Computed values

Ba2PdAuP2 [P-6m2]
functional: r2SCAN+rVV10
density of states at the Fermi energy: 0.20 per eV per atom

MnInSn2Se5 [Cmc21]
functional: r2SCAN+rVV10
density of states at the Fermi energy: 0.15 per eV per atom

Ba6AsTe2Cl3 [C2/m]
functional: r2SCAN+rVV10
density of states at the Fermi energy: 0.36 per eV per atom

Ba3Pt8Ag [R3m]
functional: r2SCAN
density of states at the Fermi energy: 0.62 per eV per atom

HfZr2Ni3PdAs4 [Pm]
functional: r2SCAN
density of states at the Fermi energy: 0.13 per eV per atom

Ca2SnBi [P4/mmm]
functional: r2SCAN+rVV10
density of states at the Fermi energy: 0.37 per eV per atom

YbGa2Al2 [I4/mmm]
functional: r2SCAN
density of states at the Fermi energy: 0.32 per eV per atom

TlAgPdBr5 [C2/c]
functional: r2SCAN+rVV10
density of states at the Fermi energy: 0.066 per eV per atom

ZrCoIn [P-62m]
functional: r2SCAN
density of states at the Fermi energy: 0.67 per eV per atom

Ba3Ca2Au4Zn2 [P-3m1]
functional: r2SCAN
density of states at the Fermi energy: 0.54 per eV per atom

CuCrTiS4 [P2/m]
functional: r2SCAN
density of states at the Fermi energy: 0.019 per eV per atom

La3Si3Cl2 [C2/m]
functional: r2SCAN+rVV10
density of states at the Fermi energy: 0.29 per eV per atom

Y6GeSi2S3 [C2/m]
functional: r2SCAN
density of states at the Fermi energy: 0.19 per eV per atom

SrPd4Si2 [P42/mnm]
functional: r2SCAN
density of states at the Fermi energy: 0.52 per eV per atom

V6PdSn [Pm-3]
functional: r2SCAN
density of states at the Fermi energy: 1.16 per eV per atom

MgSnSb [Cm]
functional: r2SCAN+rVV10
density of states at the Fermi energy: 0.034 per eV per atom